crystal, case, theory, remark, mean H-As ICOHP for added H bonded to 1 As [eV], ICOBI-derived mean bond order of H–As bonds formed by added H having 1 As in the first coordination shell
initially bare GaAs(110) surface at HBr coverage of 4.4 nm⁻², 1.35 nm² slab cell, r²SCAN+rVV10, from a provisional projection, -6.11, 0.93